Computed values

crystal, symmetry, case, theory, result, expt.
NaLiTe, P4/nmm, -, DFT (PBEsol), calculated bandgap 2.3 eV, -
Li₂Ba₂PAs, P6̄m2, -, DFT (r2SCAN), hole effective mass (harmonic mean over directions) 0.381 mₑ, -
AgAlSe2, P3m1, "+1.5% uniaxial strain along [1-100], other dimensions held", DD-RSH-CAM, calculated lowest direct bandgap 1.992 eV, "unstrained AgAlSe2 (chalcopyrite, I-42d): band gap 2.55 eV"
V₂Se₅, P2₁/m, -, rVV10, net magnetization 0.2 μB/atom, -